Task: estimate the DFT (r2SCAN) result for Al4Zn3Ba (P4/mmm).
Answer: phonon-limited resistivity at 300 K 13.0 μΩ cm

Q: What does DFT (r2SCAN) give for PtY2Te (R-3m)?
A: The phonon-limited resistivity at 300 K is 70.5 μΩ cm.

Q: What does DFT (PBEsol) give for Nb2Ti2C3 (I4/mmm) (with the lattice vectors of Ti2W2C3)?
A: The phonon-limited resistivity at 300 K is 25.0 μΩ cm.

Q: What does DFT (PBEsol) give for WZrTaSi6 (Fmm2)?
A: The phonon-limited resistivity at 300 K is 22.2 μΩ cm.

Task: estimate the DFT (r2SCAN) result for W6MoSn (Pm-3).
Answer: phonon-limited resistivity at 300 K 34.6 μΩ cm

Q: What does DFT (r2SCAN) give for MgPt5P (P4/mmm)?
A: The phonon-limited resistivity at 300 K is 14.9 μΩ cm.

Q: What does DFT (r2SCAN) give for Ni2CoRuSi8 (P4/mmm)?
A: The phonon-limited resistivity at 300 K is 19.2 μΩ cm.

Q: What does DFT (PBEsol) give for CdPd5P (P4/mmm)?
A: The phonon-limited resistivity at 300 K is 10.6 μΩ cm.

Task: estimate the DFT (r2SCAN) result for InCa3O (Pm-3m).
Answer: phonon-limited resistivity at 300 K 37.3 μΩ cm

Q: What does DFT (r2SCAN) give for IrRu2W (P4/mmm)?
A: The phonon-limited resistivity at 300 K is 11.7 μΩ cm.

Task: estimate the DFT (PBEsol) result for GaCuPtIr (F-43m).
Answer: phonon-limited resistivity at 300 K 5.1 μΩ cm

Q: What does DFT (r2SCAN) give for PtPdSi2 (Pmc21)?
A: The phonon-limited resistivity at 300 K is 20.5 μΩ cm.